compound & symmetry & system & functional & Bader charge of the Sn atom in charge state +1 [e] & Bader charge of the Sn atom in charge state -1 [e] & Bader charge of the Sn atom in charge state -3 [e] \\
\hline
cubic La2O3 & Ia-3 & Sn on La's site, on the 8a site with 6 O neighbours at a mean 2.45 Å & r²SCAN & 2.49 & 1.32 & 0.20 \\